Simulation summary

Q: What does r²SCAN give for V_O with added F near the a-SiO2/a-InGaZnO4 interface (0.1 Å into the amorphous SiO2 from interface 2) (remark: one site in one model; not checked against measurements)?
A: The binding energy (positive if bound) relative to interstitial F 3.8 Å into the amorphous SiO2, Fermi level at the CBM of amorphous InGaZnO4 is 3.09 eV.